r²SCAN run on YScInN3 in I4mm, no. 107, +0.8% biaxial strain in the (001) plane finished: volume per atom = 13.1 Å³ per atom
HSE run on w-BAs finished: computed Eg = 1.81 eV; vs measured: BAs (zincblende, F-43m): band gap = 1.82 eV